Simulation summary

Within r2SCAN meta-GGA, Rh3Cu on amorphous ZrO2 (remark: a learned potential made the glass) is found to have a work function Φ of the detached electrode of 4.62 eV and a rigid work of separation of 1.59 J m⁻².